Formula, Space group, System, Functional, Remark, Result
B2 MgPd, -, -, DFT (PBEsol), without LO-TO splitting, maximum zone-center phonon frequency (no LO-TO splitting) 247 cm-1
rhombohedral PbSb₂Te₄, "R-3m, rhombohedral", +4.5% biaxial strain in the (0001) plane, PBEsol0, -, theoretical bandgap energy 0.7 eV
orthorhombic AlTaNbMo₃, "Cmm2, orthorhombic", -, PET-OMat-S (machine-learned potential), -, bulk modulus B 196 GPa
monoclinic Ti₄PtNi₃Si₄, "Pm, monoclinic", -, r2SCAN+rVV10, -, density of states within about 0.4 eV of the Fermi energy 0.455 states/eV per atom